According to DFT (r2SCAN), monoclinic CuCa2TeO6 in P2_1/c, monoclinic has a Te–O nearest-neighbor distance of 1.92 Å, a Cu–O nearest-neighbor distance of 1.93 Å and a Ca–O nearest-neighbor distance of 2.34 Å. According to DFT (r2SCAN), orthorhombic Zr-Ni-Rh compound Zr2NiRh5 in Pbam, orthorhombic has a Ni–Rh nearest-neighbor distance of 2.71 Å and a Zr–Rh nearest-neighbor distance of 2.72 Å. At the DFT (r2SCAN) level, orthorhombic Ti-Nb-Ir compound Ti6NbIr5 in Immm, orthorhombic shows a Ti–Ir nearest-neighbor distance of 2.64 Å and a Ti–Nb nearest-neighbor distance of 2.68 Å. According to DFT (r2SCAN), trigonal CdRbAsF6 in P312, trigonal has an As–F nearest-neighbor distance of 2.06 Å, a Cd–F nearest-neighbor distance of 2.24 Å and a Rb–F nearest-neighbor distance of 2.84 Å.